DFT results

MoNiCu2 [P4mm], (110) surface, 9.1 Å film / HSE06 / work function φ: 4.25 eV
CuCa2O3 [Immm], (100) slab, d_slab = 4.8 Å / PBEsol / γ_surf: 1.72 J/m^2